DFT results

r2SCAN+rVV10 gives the reaction MoO2Cl2 → MoO2Cl* + Cl* at a full inhibitor layer of 1,2-ethanedithiol (bound by ethanedithiol → C2H5S2* + ½ H2; 3.4 per nm²), less one molecule per cell, on clean (100) surface of TiN (1.78 nm² cell) (remark: not checked against measurements; an unconfirmed saddle; the reference layer relaxed to a lower form) an apparent activation energy relative to the separated reactants of -2.38 eV, an activation barrier from the adsorbed state of 0.99 eV and a ΔE‡ shift of the TS level by the inhibitor (inhibited − uninhibited, best site on each) of 1.57 eV.
optB88-vdW//r2SCAN+rVV10 predicts that the reaction Si(OH)(OtBu)3 → Si(OH)(OtBu)2* + OtBu* (Si(OH)(OtBu)3 = tris(tert-butoxy)(hydroxy)silane) at a full inhibitor layer of butanethiol (bound by BuSH → C4H9S* + ½ H2; 5.7 per nm²) on bare Ru(0001) (1.57 nm² cell) (remark: not checked against measurements; a surface atom is drawn up, over an unknown barrier; from a constrained structure, not a true saddle) has an apparent activation energy relative to the separated reactants of 6.23 eV, an activation barrier from the adsorbed state of 7.20 eV and a ΔE‡ shift of the TS level by the inhibitor (inhibited − uninhibited, best site on each) of 7.23 eV.
ωB97M-V//r2SCAN+rVV10 predicts that the reaction O-H* + Zr(NMe2)4 → O-Zr(NMe2)3* + HNMe2 (Zr(NMe2)4 = tetrakis(dimethylamido)zirconium) at a full inhibitor layer of aniline (bound by aniline + OH* → C6H6N* + H2O; 2.3 per nm²), less one molecule per cell, on hydroxylated monoclinic ZrO2(-111), with 4.5 bridging OH per nm² (1.33 nm² cell) (remark: not checked against measurements; other bonds change too) has an apparent activation energy relative to the separated reactants of -2.37 eV, an activation barrier from the adsorbed state of 0.09 eV, a ΔE‡ shift of the TS level by the inhibitor (inhibited − uninhibited, best site on each) of 0.34 eV, an energy change of reaction from isolated reactants to adsorbed products of -2.62 eV and an E(separated products) − E(separated reactants) of -2.57 eV.
rev-vdW-DF2//r2SCAN+rVV10 gives the reaction [C4H11O3Si]H* + Hf(NMe2)4 → [C4H11O3Si]Hf(NMe2)3* + HNMe2 (Hf(NMe2)4 = tetrakis(dimethylamido)hafnium) at a full inhibitor layer of butyltrihydroxysilane (bound by Si(nBu)(OH)3 → SiC4H11O3* + ½ H2; 5.4 per nm²) on bare copper(111) (1.48 nm² cell) (remark: not checked against measurements; from a constrained structure, not a true saddle; the reference layer relaxed to a lower form) an apparent activation energy relative to the separated reactants of 4.42 eV and an activation barrier from the adsorbed state of 4.88 eV.
RPBE//r2SCAN+rVV10 predicts that the reaction Ru(tmm)(CO)3 → Ru(tmm)(CO)2* + CO* (Ru(tmm)(CO)3 = tricarbonyl(trimethylenemethane)ruthenium) on clean (100) surface of TiC (1.21 nm² cell) (remark: r2SCAN+rVV10 missed its lab check on barriers) has an apparent activation energy relative to the separated reactants of 1.54 eV.
optB88-vdW//r2SCAN+rVV10 gives the reaction MoF6 → MoF5* + F* at a full inhibitor layer of butanal (bound by butanal → C4H7O* + ½ H2; 4.0 per nm²), less one molecule per cell, on bare W(110) (1.48 nm² cell) (remark: not checked against measurements) an apparent activation energy relative to the separated reactants of -2.89 eV, an activation barrier from the adsorbed state of 0.01 eV, a ΔE‡ shift of the TS level by the inhibitor (inhibited − uninhibited, best site on each) of -0.18 eV and an energy change of reaction from isolated reactants to adsorbed products of -3.00 eV.
ωB97M-V//r2SCAN+rVV10 gives the reaction N-H* + Mo(PhEt)2 → N-Mo(PhEt)(PhEt·H)* (Mo(PhEt)2 = bis(ethylbenzene)molybdenum) on amorphous Si₃N₄ surface with 4.3 F atoms and 4.3 NH groups per nm² (1.16 nm² cell) (remark: r2SCAN+rVV10 missed its lab check on barriers; a lower path may exist; a structure isn't fully relaxed; its edge-sharing tetrahedra may be unusually reactive; one patch of a glass that a learned potential made; the slab has a lower form) an apparent activation energy relative to the separated reactants of 1.26 eV.
ωB97M-V//r2SCAN+rVV10 gives the reaction O-H* + Ru(EtCp)2 → O-Ru(EtCp)* + EtCpH (Ru(EtCp)2 = bis(ethylcyclopentadienyl)ruthenium) at a full inhibitor layer of aniline (bound by aniline + OH* → C6H6N* + H2O; 3.3 per nm²), less one molecule per cell, on hydroxylated (0001) surface of hexagonal La₂O₃ with 10.0 OH groups per nm² (1.20 nm² cell) (remark: not checked against measurements; the slab has a lower form; the surface has many forms, and lower ones may exist) an apparent activation energy relative to the separated reactants of 2.06 eV, an activation barrier from the adsorbed state of 3.20 eV and a ΔE‡ shift of the TS level by the inhibitor (inhibited − uninhibited, best site on each) of 0.25 eV.
r2SCAN+rVV10 predicts that the reaction [C2H3O2]* + MoO2Cl2 → Cl* + [C2H3O2]MoO2Cl* at a full inhibitor layer of acetic acid (bound by AcOH + OH* → C2H3O2* + H2O; 4.1 per nm²), less one molecule per cell, on a-MoO₃ surface (4.1 OH nm⁻²) representing the native oxide of molybdenum (1.46 nm² cell) (remark: not checked against measurements; a structure isn't fully relaxed; from a constrained structure, not a true saddle; one patch of a glass that a learned potential made; the reference layer relaxed to a lower form) has an apparent activation energy relative to the separated reactants of -0.01 eV and an activation barrier from the adsorbed state of 0.64 eV.
ωB97M-V//r2SCAN+rVV10 predicts that the reaction O-H* + HfCl4 → O-HfCl3* + HCl on GaN(0001) with a mixed 3:1 OH:H₂O termination, one group on every top Ga atom (1.05 nm² cell) (remark: r2SCAN+rVV10 missed its lab check on barriers; a lower path may exist; other bonds change too; the polar slab has an unscreened field; the slab has a lower form) has an apparent activation energy relative to the separated reactants of -1.94 eV and a largest Ea from a path minimum of 0.39 eV.
optB88-vdW//r2SCAN+rVV10 predicts that the reaction [C6H6N]* + HfCl4 → Cl* + [C6H6N]HfCl3 at a full inhibitor layer of aniline (bound by aniline → C6H6N* + H*; 2.7 per nm²) on amorphous Al₂O₃ with no terminating surface groups (1.11 nm² cell) (remark: not checked against measurements; from a constrained structure, not a true saddle; one patch of a glass that a learned potential made; the products lie above the transition state) has an apparent activation energy relative to the separated reactants of -0.69 eV.
rev-vdW-DF2//r2SCAN+rVV10 gives the reaction O-H* + RuCpEt(CO)2 → O-Ru(C5H5)(CO)2* + C2H6 (RuCpEt(CO)2 = dicarbonyl(cyclopentadienyl)(ethyl)ruthenium) at a full inhibitor layer of acetic acid (bound by AcOH + OH* → C2H3O2* + H2O; 3.4 per nm²) on amorphous SiO₂ with 4.1 OH/nm² (1.45 nm² cell) (remark: not checked against measurements; a higher saddle may lie on the way; a spectator ligand has slipped on or left its metal; an unconfirmed saddle; one patch of a glass that a learned potential made; the slab has a lower form) an apparent activation energy relative to the separated reactants of 2.68 eV, an activation barrier from the adsorbed state of 3.33 eV and a ΔE‡ shift of the TS level by the inhibitor (inhibited − uninhibited, best site on each) of 2.54 eV.
optB88-vdW//r2SCAN+rVV10 predicts that the reaction [C2H2N3]* + HfCl4 → Cl* + [C2H2N3]HfCl3* at a full inhibitor layer of 1,2,4-triazole (bound by triazole + OH* → C2H2N3* + H2O; 4.2 per nm²) on amorphous HfO₂ with 6.7 OH/nm² (1.19 nm² cell) (remark: not checked against measurements; from a constrained structure, not a true saddle; one patch of a glass that a learned potential made) has an apparent activation energy relative to the separated reactants of -1.05 eV and an activation barrier from the adsorbed state of 0.39 eV.
r2SCAN+rVV10 predicts that the reaction [C5H7O2]* + MoO2Br2 → Br* + [C5H7O2]MoO2Br* at a full inhibitor layer of acetylacetone (enol) (bound by Hacac → C5H7O2* + ½ H2; 3.3 per nm²) on bare molybdenum(110) (1.54 nm² cell) (remark: not checked against measurements; from a constrained structure, not a true saddle; the true top may be higher) has an apparent activation energy relative to the separated reactants of 0.45 eV.
optB88-vdW//r2SCAN+rVV10 gives the reaction O-[C3H9Si]* + HfCl4 → O-HfCl3* + [C3H9Si]Cl at a full inhibitor layer of (dimethylamino)trimethylsilane (bound by SiMe3(NMe2) + H* → SiC3H9* + C2H7N; 3.4 per nm²), less one molecule per cell, on (2×1)-reconstructed Si(100) with each dimer capped by one OH and one H (OH groups all on the same side of the row) (1.18 nm² cell) (remark: not checked against measurements) an apparent activation energy relative to the separated reactants of 0.97 eV, an activation barrier from the adsorbed state of 2.05 eV, an energy change of reaction from isolated reactants to adsorbed products of -1.05 eV and an E(separated products) − E(separated reactants) of -0.54 eV.
optB88-vdW//r2SCAN+rVV10 gives the reaction [C2H3O2]* + Ru(EtCp)2 → EtCp* + [C2H3O2]Ru(EtCp)* (Ru(EtCp)2 = bis(ethylcyclopentadienyl)ruthenium) at a full inhibitor layer of acetic acid (bound by AcOH + OH* → C2H3O2* + H2O; 3.8 per nm²), less one molecule per cell, on disordered RuO₂ adlayer on Ru(0001) with surface OH coverage of 3.8 per nm² (model of native RuOx on Ru) (1.57 nm² cell) (remark: not checked against measurements; from a constrained structure, not a true saddle; its electronic state is in doubt; one patch of a glass that a learned potential made; the reference layer relaxed to a lower form) an apparent activation energy relative to the separated reactants of 1.21 eV and an activation barrier from the adsorbed state of 2.34 eV.
RPBE//r2SCAN+rVV10 predicts that the reaction Hf(MeCp)2Me2 → C14H19Hf* + H* (by C-H scission; Hf(MeCp)2Me2 = dimethylbis(methylcyclopentadienyl)hafnium) on clean C54-TiSi₂(001) surface (1.57 nm² cell) (remark: r2SCAN+rVV10 missed its lab check on barriers; the slab has a lower form) has an apparent activation energy relative to the separated reactants of 1.12 eV.
rev-vdW-DF2//r2SCAN+rVV10 predicts that the reaction Hf(NMe2)4 → Hf(NMe2)3* + NMe2* (Hf(NMe2)4 = tetrakis(dimethylamido)hafnium) at a full inhibitor layer of (dimethylamino)trimethylsilane (bound by SiMe3(NMe2) → SiC5H14N* + ½ H2; 1.9 per nm²) on distorted cubic TaN(100), bare (1.54 nm² cell) (remark: not checked against measurements; its electronic state is in doubt; the ideal slab's distortion is peculiar to this cell; the top is only an upper limit; the top may be a constrained point on the way into the layer; the top of the way in, as none of the reaction's own was located) has an apparent activation energy relative to the separated reactants of 0.12 eV and a ΔE‡ shift of the TS level by the inhibitor (inhibited − uninhibited, best site on each) of 2.60 eV.
ωB97M-V//r2SCAN+rVV10 gives the reaction N-H* + Hf(OtBu)4 → N-Hf(OtBu)3* + tBuOH (Hf(OtBu)4 = tetrakis(tert-butoxo)hafnium) on amorphous Si2N2O with 1.7 NH2, 3.4 OH and 3.4 NH per nm² (1.18 nm² cell) (remark: r2SCAN+rVV10 missed its lab check on barriers; crowded by its periodic images; its edge-sharing tetrahedra may be unusually reactive; one patch of a glass that a learned potential made; the slab has a lower form) an apparent activation energy relative to the separated reactants of -0.71 eV.
rev-vdW-DF2//r2SCAN+rVV10 predicts that the reaction O-H* + HfCl4 → O-HfCl3* + HCl at a full inhibitor layer of (dimethylamino)trimethylsilane (bound by SiMe3(NMe2) + H* → SiC3H9* + C2H7N; 2.8 per nm²), less one molecule per cell, on native cobalt oxide, modelled as wurtzite CoO(0001) with 5.7 bridging OH/nm² (1.40 nm² cell) (remark: not checked against measurements; from a constrained structure, not a true saddle; the products lie above the transition state; this method nearly closes the oxide's gap) has an apparent activation energy relative to the separated reactants of -2.13 eV and a ΔE‡ shift of the TS level by the inhibitor (inhibited − uninhibited, best site on each) of -0.07 eV.
rev-vdW-DF2//r2SCAN+rVV10 gives the reaction O-[C3H9Si]* + Hf(NMe2)4 → O-Hf(NMe2)3* + [C3H9Si]NMe2 (Hf(NMe2)4 = tetrakis(dimethylamido)hafnium) at a full inhibitor layer of (dimethylamino)trimethylsilane (bound by SiMe3(NMe2) + H* → SiC3H9* + C2H7N; 3.3 per nm²) on Si₀.₅Ge₀.₅(100) carrying OH on the Si and H on the Ge of each dimer, alternately on either side of the row (1.22 nm² cell) (remark: not checked against measurements; from a constrained structure, not a true saddle; one random arrangement of the alloy) an apparent activation energy relative to the separated reactants of 2.81 eV and an activation barrier from the adsorbed state of 3.32 eV.
optB88-vdW//r2SCAN+rVV10 predicts that the reaction [C4H9S]* + MoCl5 → Cl* + [C4H9S]MoCl4 at a full inhibitor layer of butanethiol (bound by BuSH → C4H9S* + ½ H2; 6.1 per nm²) on bare cobalt(0001) (1.47 nm² cell) (remark: not checked against measurements; a higher saddle may lie on the way; an inhibitor lifts off the surface, over an unknown barrier; from a constrained structure, not a true saddle; includes a rearrangement of the surface; the top may be a constrained point on the way into the layer) has an apparent activation energy relative to the separated reactants of 1.66 eV.